Crystal	System	Functional	Ti-O WBO (bond to leaving group)	IAO-derived charge of the titanium center [e]	Partial charge on the leaving oxygen from intrinsic atomic orbital analysis [e]
second TS of aqueous Ti–O bond scission by the HF/H3O⁺ pair in TiF3-OTi(OH)3 (a molecular model of TiO2)	3 further explicit waters, etchant at 1 mol/L, its parts already together, a path on which the metal first binds the new group; at this point: Ti-O breaks	ωB97M-V/SMD//B3LYP-D4	0.06	1.67	-0.55